First-principles data

wurtzite AlN (space group P63mc), Ca on Al's site next to O on N's site, charge +1, spin 1/2, about C1 symmetry, nucleus: N with 3 Al at 1.90 to 1.94 Å and 1 Ca at 2.22 Å, with the most spin; r²SCAN on HSE06 geometries; quadrupole coupling eQVzz/h of ¹⁴N: 4.73 MHz; net spin on the atom (in its Voronoi cell): 0.695 electrons